Simulation summary

- Co4Be3B (P4/mmm): r2SCAN meta-GGA reflectance at 450 nm 49 %, reflectance at 550 nm 52 %, reflectance at 633 nm 51 %, reflectance at 650 nm 50 %
- Nb6PdPt (I4/mmm): r2SCAN meta-GGA reflectance at 450 nm 59 %, reflectance at 550 nm 67 %, reflectance at 633 nm 66 %, reflectance at 650 nm 66 %
- Y3Ni2Ge3 (Cmcm): r2SCAN meta-GGA reflectance at 450 nm 41 %, reflectance at 550 nm 45 %, reflectance at 633 nm 45 %, reflectance at 650 nm 46 %
- HfIn (P4/mmm): r2SCAN meta-GGA reflectance at 450 nm 45 %, reflectance at 550 nm 48 %, reflectance at 633 nm 49 %, reflectance at 650 nm 49 %
- YRh2B2 (Fddd): r2SCAN meta-GGA reflectance at 450 nm 47 %, reflectance at 550 nm 41 %, reflectance at 633 nm 40 %, reflectance at 650 nm 40 %
- Rh2Zn (C2/m): r2SCAN meta-GGA reflectance at 450 nm 66 %, reflectance at 550 nm 68 %, reflectance at 633 nm 68 %, reflectance at 650 nm 69 %
- NbPdAl2 (P4/mmm): r2SCAN meta-GGA reflectance at 450 nm 54 %, reflectance at 550 nm 53 %, reflectance at 633 nm 56 %, reflectance at 650 nm 56 %
- Sr2Ca5Sn3N2 (Cmmm): r2SCAN meta-GGA reflectance at 450 nm 42 %, reflectance at 550 nm 38 %, reflectance at 633 nm 41 %, reflectance at 650 nm 41 %
- Co5Ni (P-62m): r2SCAN meta-GGA reflectance at 450 nm 70 %, reflectance at 550 nm 70 %, reflectance at 633 nm 67 %, reflectance at 650 nm 67 %
- Pd6B (Fddd): r2SCAN meta-GGA reflectance at 450 nm 57 %, reflectance at 550 nm 60 %, reflectance at 633 nm 63 %, reflectance at 650 nm 64 %
- Cu3Au2Si (Cm): r2SCAN meta-GGA reflectance at 450 nm 58 %, reflectance at 550 nm 63 %, reflectance at 633 nm 69 %, reflectance at 650 nm 70 %
- Y4Si7 (Pmm2): r2SCAN meta-GGA reflectance at 450 nm 53 %, reflectance at 550 nm 53 %, reflectance at 633 nm 57 %, reflectance at 650 nm 57 %